Within r2SCAN meta-GGA, the (0 0 1) face of MoTa₃ in P2₁/m, no. 11 (11.0 Å thick film) is found to have a D(E) averaged from about 0.2 eV below to about 0.2 eV above EF of 0.886 states/eV per atom.

NbHfTiC₃ in I4mm, no. 107 was studied in r2SCAN meta-GGA, where its D(E) averaged from about 0.2 eV below to about 0.2 eV above EF equals 0.238 states/eV per atom.

The (110) surface of Zr2NbBi in P4/mmm (10.4 Å film) was studied in DFT (PBEsol), where its D(E) averaged from about 0.2 eV below to about 0.2 eV above EF equals 0.845 states/eV per atom.

Within HSE06 hybrid DFT, the (0001) surface of Ni2ZnAl2 in P-3m1 (9.7 Å film) is found to have a D(E) averaged from about 0.2 eV below to about 0.2 eV above EF of 0.368 states/eV per atom.

A (100) film of Nb2In5 (about 10 Å thick, with Al for the outermost In) was studied in DFT (PBEsol), where its D(E) averaged from about 0.2 eV below to about 0.2 eV above EF equals 0.831 states/eV per atom.

The (110) surface of Rh2Pt in I4/mmm (9.5 Å film) was studied in DFT (PBEsol), where its D(E) averaged from about 0.2 eV below to about 0.2 eV above EF equals 1.732 states/eV per atom.

Within DFT (PBEsol), the (1 0 0) face of Nb₂TiSi₂ in P4/mbm, no. 127 (10.0 Å thick film) is found to have a D(E) averaged from about 0.2 eV below to about 0.2 eV above EF of 0.816 states/eV per atom.

Nb₃N₂ in R-3c, no. 167 was studied in LDA (VWN), where its D(E) averaged from about 0.2 eV below to about 0.2 eV above EF equals 0.524 states/eV per atom.

Within r2SCAN+SOC, a sheet of Fe2Ga2S5 in P63/mmc (1 layer) (remark: not the ground state; doubtful: the cells may differ in a second way, such as a distortion that only some of them made, so their differences needn't come from the stated change) is found to have a D(E) averaged from about 0.2 eV below to about 0.2 eV above EF of 0.510 states/eV per atom.

Within r2SCAN meta-GGA, the (0 1 0) face of Ga₃Co₄Hf₂ in C2/m, no. 12 (4.3 Å thick film) is found to have a D(E) averaged from about 0.2 eV below to about 0.2 eV above EF of 0.591 states/eV per atom, a spin polarization near EF of -24.17 % and a maximum local spin moment of 1.043 μ_B.

The (1 0 1) face of Nb₅Ta₄Hf in P4/mmm, no. 123 (6.4 Å thick film) was studied in r2SCAN+D3(BJ)-ATM+SOC, where its D(E) averaged from about 0.2 eV below to about 0.2 eV above EF equals 1.186 states/eV per atom.

Within DFT-LDA, Ta2VMo3 in P4/mmm is found to have a D(E) averaged from about 0.2 eV below to about 0.2 eV above EF of 0.694 states/eV per atom.